DFT results

According to Tersoff (force field), ordered Ge0.625Si0.375 in Cm, #8 (-3% biaxial strain in the (001) plane) has an E(ε) − E(0) of 22.45 meV per atom and a mean in-plane stress σ∥ (positive = tensile) of -5.726 GPa. At the PBEsol level, Hf2Zr3TiN6 (hafnium zirconium titanium nitride) in Cm, #8 (+1% biaxial strain in the (001) plane) shows a largest N–ligand distance in the first coordination shell of 2.314 Å and a strain along the (001) plane normal of -0.611 %. According to r2SCAN, SrFe2HfO6 (strontium iron hafnium oxide) in R3, #146 (+3% biaxial strain in the (0001) plane) has a strain along the (0001) plane normal of -2.316 %. According to LDA, L11 PdPt has a lattice parameter a of 2.733 Å, a c lattice constant of 13.44 Å, a D_calc of 17.28 g/cc, an average nearest-neighbor distance ⟨dNN⟩ of 2.733 Å, a shortest Pd–neighbor distance in the first coordination shell of 2.733 Å and a largest Pd–ligand distance in the first coordination shell of 2.740 Å. According to PBEsol, ordered Ba0.5Ca0.5TiO3 in Fm-3m, #225 (-0.75% biaxial strain in the (111) plane) has a V/N of 11.9 Å^3/atom. At the SevenNet-0 (machine-learned potential) level, La2YLuO6 (lanthanum yttrium lutetium oxide) in P3m1, #156 (P3m1 order with 40% unlike pairs) shows a configurational energy relative to the ordered P3m1 structure containing 20% unlike pairs of -8.207 meV per atom. At the PBE level, ordered Cd0.5Zn0.5MnTe2 in Cm, #8 (+2% biaxial strain in the (001) plane, other dimensions held) shows a magnetization M of 1.25 μB per atom. At the PBE level, NaCrMn3O8 (sodium chromium manganese oxide) in P-1, #2 shows a calculated smallest valence-to-conduction band gap at the same k-point of 0.307 eV. According to PBEsol, GaAl2N3 in C222 (at 7.5 GPa) has a V/N of 10.4 Å^3/atom. According to LDA, ordered In0.5Al0.5As0.5Sb0.5 in Pmm2, #25 (remark: doubtful: it includes the strain energy of another functional's geometry) has a formation enthalpy of -0.20 eV per atom. According to PBEsol, SC16 gallium arsenide has a lattice parameter a of 6.930 Å, a D_calc of 5.774 g/cc and an average nearest-neighbor distance ⟨dNN⟩ of 2.427 Å. In experiments on GaAs (zincblende, F-43m), the density is 5.316 g/cm³ (300 K). At the PBEsol level, Ti3Co3Ge2Si in P-62m, #189 (-4.5% biaxial strain in the (0001) plane, other dimensions held) shows a magnetization M of 0.00 μB per atom. At the PET-MAD-S 1.6+D3(BJ) (machine-learned potential) level, ordered AlTe0.5Se0.25S0.25 in P3, #143 shows a formation enthalpy of -0.63 eV per atom. At the r2SCAN level, Hf2Zr3VN6 (hafnium zirconium vanadium nitride) in C2, #5 (+1.5% uniaxial strain along [010]) shows a density of states N(E) averaged over approximately EF ± 0.4 eV of 0.358 states/eV per atom, an E(ε) − E(0) of 2.501 meV per atom and a tension-positive uniaxial stress of 4.752 GPa. At the r2SCAN level, gallium nitride (+0.5% uniaxial strain along [11-20]) shows a ⟨ε∞⟩ of 5.434 and a direction-averaged n(0) of 2.331. Experiment gives unstrained GaN (wurtzite, P63mc) an electronic permittivity of 5.35 (high-frequency) and a refractive index of 2.6 (at 360 nm, near band-gap wavelength). According to WC, InGa2AlO6 in R3 has an electron band mass of 0.24 m₀. According to PET-MAD-S 1.6 (machine-learned potential), Li2BaSrH6 in P4/mmm has a formation enthalpy of -0.60 eV per atom. At the PBE level, ordered ZnS0.5Se0.5 in P3m1, #156 shows a calculated energy gap of 1.33 eV. At the HSE06 level, vanadyl phosphate in C2/m, #12 (+1.5% shear strain between [010] and [100]) shows a calculated smallest valence-to-conduction band gap at the same k-point of 3.564 eV. According to r²SCAN+rVV10, WCr3O12 (tungsten chromium oxide) in Pm, #6 has a hole effective mass mh* harmonically averaged over directions of 2.307 m₀. According to r2SCAN, TaVO5 (tantalum vanadium oxide) in Pmm2, #25 (+4.5% shear strain between [010] and [001]) has an average nearest-neighbor distance ⟨dNN⟩ of 1.798 Å, a shortest O–neighbor distance in the first coordination shell of 1.599 Å and a largest O–ligand distance in the first coordination shell of 2.053 Å. At the PBE+D3(BJ) level, cinnabar-type mercury selenide in P3_221, #154 (+1.5% biaxial strain in the (0001) plane) shows an E(ε) − E(0) of 1.331 meV per atom and a mean in-plane stress σ∥ (positive = tensile) of 0.536 GPa. At the PBEsol level, GeSi2 in P-3m1 (remark: without LO-TO splitting) shows a highest Γ-point phonon frequency of 488 1/cm. At the HSE06 level, NaCl-type silver chloride shows a calculated energy gap of 2.40 eV. In the lab, AgCl (Fm-3m) shows a band gap of 3.2 eV (rock-salt, 300 K, indirect). According to LDA+SOC, TaReSe4 (tantalum rhenium selenide) in P-6m2, #187 has a density of states N(E) averaged over approximately EF ± 0.2 eV of 0.766 states/eV per atom. At the PBE level, L12 ScIn3 (-1% biaxial strain in the (111) plane) (remark: doubtful) shows a density of states N(E) averaged over approximately EF ± 0.2 eV of 0.516 states/eV per atom and a mean carrier speed at the Fermi energy of 5.678 10⁵ m/s. According to PBE, LaGaB2O6 in R3, #146 (remark: without LO-TO splitting) has a highest Γ-point phonon frequency of 1216 1/cm. At the PBEsol level, Ni3PdGeSi3 in Pm, #6 shows a formation enthalpy of -0.52 eV per atom. At the RPBE level, Ga3AsSb2 in Imm2 shows a frequency of the lowest Γ-point optical mode (negative values denote imaginary frequencies) of 58.22 1/cm. At the PBEsol level, WC-type tantalum nitride (+1% biaxial strain in the (0001) plane) shows a density of states N(E) averaged over approximately EF ± 0.2 eV of 0.037 states/eV per atom, an E(ε) − E(0) of 5.389 meV per atom and a mean in-plane stress σ∥ (positive = tensile) of 7.981 GPa. At the PBE+U level, Eu2Al2GeS7 in P-42_1m, #113 shows a largest atomic spin magnetic moment of 6.730 μB. At the CHGNet 0.3.0+D3(BJ) (machine-learned potential) level, Sr2PbSnO6 (strontium lead tin oxide) in C2/m, #12 (+4.5% biaxial strain in the (001) plane) shows an E(ε) − E(0) of 25.73 meV per atom and a mean in-plane stress σ∥ (positive = tensile) of 6.264 GPa.